1. interstitial C at the asymmetric 61.9° grain boundary (1 -5 5)/(-7 -1 1) (Σ17) in fluorite CoSi2, site ranked 97 of 107 from the most stable by a learned potential, 0.99 solute atoms per nm²: r2SCAN (remark: not checked against measurements) E(segregated) − E(most stable site in bulk CoSi2) 1.48 eV